Simulation summary

Interstitial N (N_i) diffusion in Mo [#229] was studied in r2SCAN+rVV10 + harmonic transition-state theory on rescaled r2SCAN geometries and vibrations (remark: the same calculation in r2SCAN missed its lab check on diffusivities), where its log10 of the diffusion coefficient in m²/s at 100 °C equals -18.3, its log10 of the diffusion coefficient in m²/s at 400 °C equals -13.2, its log10 of the diffusion coefficient in m²/s at 800 °C equals -10.9, its effective activation energy of diffusivity, −kB d(ln D)/d(1/T), at 400 °C equals 0.85 eV and its log10 of the diffusion pre-exponential factor D0 (m²/s) at 400 °C equals -6.9.

Rh(CH2CHCCH2) on Rh(211) was studied in rev-vdW-DF2, where its total net Bader charge summed over the adsorbate atoms equals -0.10 e, its work-function difference between the surface with and without the adsorbate, one adsorbate per 1.07 nm² equals -0.51 eV and its highest harmonic wavenumber of the adsorbate equals 3096 1/cm.

Within r²SCAN, a Zn atom (bonded to 4 O; 2.82 Å from the defect) at interstitial H (charge -1; as a hydroxyl; nearest metals Zn at 2.5 Å, Ga at 2.7 Å, Zn at 2.7 Å, In at 2.8 Å and Zn at 2.8 Å) in am-InGaZnO4 (remark: not checked against measurements; a learned potential made the glass; metals trap two of the electrons, and in HSE06 such forms are almost never as stable as charge +1; includes a lasting rearrangement of the glass; without the cell's charged background, about 0.2 eV higher per unit of positive charge; with the core hole its sign may differ) is found to have a Zn 1s binding energy shift without final-state effects, relative to the Zn average in the defect-free film of 0.28 eV and an initial-state ΔBE(Zn 1s) vs. the same atom without the defect of 0.25 eV.

Within ωB97M-V//ωB97X-D3(BJ), the ligand redistribution IrCl(CO)3(g) + Zn(C2H5)2(g) → Ir(C2H5)(CO)3(g) + Zn(C2H5)Cl(g) (remark: not checked against measurements) is found to have an activation enthalpy at 298 K relative to the separated reactants on the singlet surface of -14.0 kJ mol⁻¹.

an interstitial Ga impurity in hydrogenated silicon nitride dielectric (amorphous SiN:H, [H] = 20 at.%) (q = 0, average of the lowest-energy sites of the cells) was studied in HSE06 on r2SCAN geometries (remark: not checked against measurements; the glass is a bond-switching model; the guest binds to a flaw of the glass in some cells), where its insertion energy relative to an isolated Ga atom equals -0.94 eV.

Within binary-encounter-Bethe (BEB) theory on Hartree-Fock orbitals with an ωB97M-V threshold, gaseous SnH2(NH2)2 (name: diamidodihydridotin) (remark: not checked against measurements) is found to have a maximum total electron-impact ionization cross section of 9.68 Å² and an electron energy at the ionization cross section maximum of 70 eV.

A surface Si atom (bonded to 3 Si, and to O of the adsorbate; 0.4 Å below the adsorbate-free surface's top heavy atom) beside reacted Si(OEt)4 (split into C6H15O3Si (on Si) and C2H5O (on Si)) on clean Si(100)-p(2×2) surface with asymmetric dimers (at a coverage of 0.85/nm²) was studied in r2SCAN on r2SCAN+rVV10 geometries (remark: other products may be lower), where its Bader charge on Si in the ground state equals 0.28 e and its final-state Bader charge of Si, including the core-hole charge equals -0.53 e.

Within B2GP-PLYP-D3(BJ)//ωB97X-D3(BJ), the gas-phase dissociative electron attachment e⁻ + OsO2 → OsO + O⁻ (remark: not checked against measurements; a ground state's spin is unsure; lacks the spin-orbit correction) is found to have a thermochemical threshold Eth(0 K) of 5.32 eV.

An O atom (bonded to 1 In, 1 Ga and 1 Zn at 1.80 to 2.12 Å) in amorphous In-Ga-Zn-O (In:Ga:Zn = 4:2:3) (defect-free, melt-quenched sample 6) was studied in LAK on r2SCAN geometries (remark: such values missed their lab check; a learned potential made the glass), where its ¹⁷O quadrupolar coupling constant C_Q equals 3.59 MHz.

Within binary-encounter-Bethe (BEB) theory on Hartree-Fock orbitals with an ωB97M-V threshold, gaseous CrO2Cl2 (name: dichlorodioxochromium) (remark: not checked against measurements; its ionization threshold is unsure; Hartree-Fock's electronic state may differ from DFT's) is found to have an electron-impact ionization rate constant (Maxwellian EEDF, Te = 2 eV) of 8.1e-17 m³/s, an electron-impact ionization rate constant (Maxwellian EEDF, Te = 3 eV) of 1e-15 m³/s, an electron-impact ionization rate constant (Maxwellian EEDF, Te = 5 eV) of 9e-15 m³/s and an electron-impact ionization rate constant (Maxwellian EEDF, Te = 10 eV) of 5.8e-14 m³/s.

Within r2SCAN+rVV10//rev-vdW-DF2, Ru(CH3CH) adsorbed on Ru(10-11) (remark: the same calculation in rev-vdW-DF2 missed its lab check) is found to have a formation energy, ΔE_form, using solid Ru, CH4 gas and H2 gas as references of 1.82 eV.

Within r2SCAN ΔSCF on r2SCAN+rVV10 geometries, an N atom (in C9H17N2O3Zr; bonded to 2 C and Zr; accepting an H bond from O; one of 2 alike) of the adsorbed product of the step O-Zr(C5H5)(NMe2)2* + O3 → O-Zr(C5H5)(NMe2)(NMeCH2-OOOH)* (earlier: ZrCp(NMe2)3 binds at O-H and loses NMe2 as HNMe2) on hydroxylated α-cristobalite SiO2(101) (single silanols, 4.9 OH/nm²) (at a coverage of 0.61/nm²) (remark: not checked against measurements; the product may have lower forms) is found to have a N 1s core-level shift relative to N bonded to 2 C and Zr in gas-phase ZrCp(NMe2)3 of 0.78 eV, an initial-state part of the N 1s shift (relative to N bonded to 2 C and Zr in gaseous ZrCp(NMe2)3) of 1.27 eV and a final-state (screening) part of the N 1s shift (relative to N bonded to 2 C and Zr in gaseous ZrCp(NMe2)3) of -0.49 eV.